Simulation summary

| Compound | Symmetry | Case | expt. | Theory | Remark | Result |
|---|---|---|---|---|---|---|
| Au2Mn | I4/mmm | +3% (001) biaxial strain, out-of-plane dimension fixed | unstrained Au2Mn (tetragonal, I4/mmm): ordered moment = 3.04 μB (for Mn, 290 K) | PBE | - | density of states within about 0.2 eV of the Fermi level 0.342 states/eV per atom; mean Fermi velocity 7.927 10⁵ m/s; spin polarisation near the Fermi level -8.59 %; largest spin moment on one atom 4.376 μB |
| Fe2Co2Pd3Ni | P2/m | +0.8% biaxial strain in the (001) plane | - | WC | - | density of states within about 0.2 eV of the Fermi level 0.930 states/eV per atom; spin polarisation near the Fermi level -69.11 %; largest spin moment on one atom 2.981 μB |
| NbTa3 | P4/mmm | using the NbMo3 cell parameters | - | PBE | - | density of states within about 0.2 eV of the Fermi level 1.164 states/eV per atom; mean Fermi velocity 5.983 10⁵ m/s |
| CoRh | P4/mmm | 12 GPa | - | PBE | - | density of states within about 0.2 eV of the Fermi level 1.174 states/eV per atom; spin polarisation near the Fermi level -28.74 %; largest spin moment on one atom 1.792 μB |
| Ge3Sn | R3m | -3% axial strain in the [11-20] direction | - | PBE | - | density of states within about 0.2 eV of the Fermi level 0.075 states/eV per atom; energy relative to the unstrained cell 6.758 meV/atom; uniaxial stress, positive in tension -2.662 GPa |
| MnCoNi2 | Pmmm | -0.8% biaxial strain in the (001) plane | - | PBEsol | not the ground state | density of states within about 0.2 eV of the Fermi level 1.288 states/eV per atom; mean Fermi velocity 2.011 10⁵ m/s; spin polarisation near the Fermi level 8.14 %; largest spin moment on one atom 2.451 μB; energy relative to the unstrained cell 2.120 meV/atom; mean in-plane stress, positive in tension -3.482 GPa |
| Fe4Pt | I4/mmm | - | - | r²SCAN | - | density of states within about 0.2 eV of the Fermi level 0.666 states/eV per atom; spin polarisation near the Fermi level -61.30 %; largest spin moment on one atom 3.098 μB |
| B4Ti3V | Pm | - | - | vdW-DF2 | - | density of states within about 0.2 eV of the Fermi level 0.523 states/eV per atom |
| CSiSnTa | Pmm2 | - | - | PBEsol | - | density of states within about 0.2 eV of the Fermi level 0.545 states/eV per atom; mean Fermi velocity 3.695 10⁵ m/s |
| CHfNZr | P2/m | -0.5% axial strain in the [001] direction | - | PBEsol | - | density of states within about 0.2 eV of the Fermi level 0.252 states/eV per atom; energy relative to the unstrained cell 0.510 meV/atom; uniaxial stress, positive in tension -2.251 GPa |
| NbPSe | Immm | +3% axial strain in the [010] direction | - | PBEsol | - | density of states within about 0.2 eV of the Fermi level 0.528 states/eV per atom; energy relative to the unstrained cell 9.888 meV/atom; uniaxial stress, positive in tension 5.322 GPa |
| AsCuSiZr | P4/nmm | - | - | r²SCAN | - | density of states within about 0.2 eV of the Fermi level 0.161 states/eV per atom |
| ReSSe | P-6m2 | - | - | PBE+D3(BJ) | - | density of states within about 0.2 eV of the Fermi level 0.845 states/eV per atom |
| SbBP2 | P-3m1 | - | - | revTPSS | - | density of states within about 0.2 eV of the Fermi level 0.276 states/eV per atom |
| AuGaTe2 | P3m1 | - | - | RPBE | - | density of states within about 0.2 eV of the Fermi level 0.332 states/eV per atom |
| AgF4K2 | Cmmm | - | - | PBE | doubtful: the average over energy may be far from the value at the Fermi level itself, and can even change the other way | density of states within about 0.2 eV of the Fermi level 0.723 states/eV per atom |
| MoWO5 | I4mm | - | - | LDA | - | density of states within about 0.2 eV of the Fermi level 0.393 states/eV per atom |
| L12 FePd3 | Pm-3m | - | ordered moment = 3 μB (for Fe, atomically ordered, neutron diffraction) | r²SCAN | - | density of states within about 0.2 eV of the Fermi level 0.625 states/eV per atom; mean Fermi velocity 3.837 10⁵ m/s; spin polarisation near the Fermi level -48.94 %; largest spin moment on one atom 3.520 μB |
| FeMn2Ni | P2/m | - | - | PBEsol | doubtful | density of states within about 0.2 eV of the Fermi level 1.548 states/eV per atom; mean Fermi velocity 2.352 10⁵ m/s; spin polarisation near the Fermi level -2.77 %; largest spin moment on one atom 1.646 μB; Drude plasma energy (mean over directions) 5.429 eV; resistivity times mean free path, ρλ (mean over directions) 5.180 10⁻¹⁶ Ω m² |
| Ag2CoCu | Pmm2 | - | - | WC | - | density of states within about 0.2 eV of the Fermi level 0.942 states/eV per atom; spin polarisation near the Fermi level -67.34 %; largest spin moment on one atom 1.655 μB |
| CoGeRuSi | Pmn21 | using the CoNiGeSi cell parameters | - | r²SCAN | - | density of states within about 0.2 eV of the Fermi level 0.752 states/eV per atom |
| epsilon-Au3In | - | +2.4% [100] uniaxial strain, lateral dimensions fixed | - | PBEsol | - | density of states within about 0.2 eV of the Fermi level 0.329 states/eV per atom; energy relative to the unstrained cell 5.166 meV/atom; uniaxial stress, positive in tension 3.904 GPa |
| AuIn2Sb2 | P-1 | biaxially strained by -1.5% in the (001) plane | - | PBEsol | - | density of states within about 0.2 eV of the Fermi level 0.384 states/eV per atom; energy relative to the unstrained cell 3.423 meV/atom; mean in-plane stress, positive in tension -1.788 GPa |
| AgCuNi4Sn2 | R-3m | biaxially strained by +1.5% in the (10-10) plane | - | PBEsol | - | density of states within about 0.2 eV of the Fermi level 0.584 states/eV per atom |